First-principles data

crystal, system, theory, remark, "E_seg (vs. film center, negative = favorable) [eV per Y]"
unsupported 6-cation-layer (001) slab cleaved from ferroelectric o-HfO2 (Pca21), "polar axis c, 1×2 cell, with 2 × (OH⁻ added on the positive face and H⁺ added on the negative face), doped with 1 Y for Hf and 1 interstitial H per 52 Å² cell, dopants in the outermost cation layer at the polarization's negative face", r²SCAN+rVV10, this method missed its lab check; includes a lasting rearrangement of the host with the dopants in the middle, -1.802
a free-standing (101) film of 6 cation layers cut from tetragonal (P42/nmc) Hf0.5Zr0.5O2, "indexed on a 3.6 × 3.6 × 5.2 Å cell, Hf and Zr in alternate planes, bare, doped with 2 Y for Hf and 1 O vacancy per 45 Å² cell, dopants in the outermost cation layer", r²SCAN+rVV10, this method missed its lab check; the doped film is only metastable; the doped film is only metastable with the dopants in the middle, -0.675
freestanding (101)-oriented tetragonal ZrO2 (P42/nmc) thin film with a thickness of 6 cation layers, "indexed on a 3.6 × 3.6 × 5.2 Å cell, 1×2 cell, bare, doped with 2 Y for Zr and 1 O vacancy per 91 Å² cell, dopants in the outermost cation layer", one-shot HSE06 on r²SCAN+rVV10 orbitals and geometries, the same calculation in r2SCAN+rVV10 missed its lab check, -0.849